Computed values

YBeBO₅H₂ in P2₁ was studied in r²SCAN+rVV10, where its atomic volume equals 8.2 A^3/atom.

Within r²SCAN+rVV10, Cu2ZnAs2 in I4/mmm is found to have an atomic volume of 16.0 A^3/atom.

InGeSb in P3 was studied in r²SCAN+rVV10, where its atomic volume equals 30.5 A^3/atom.

Within DFT-r2SCAN, BeFe₃Si₂ in P-3m1 is found to have an atomic volume of 9.8 A^3/atom.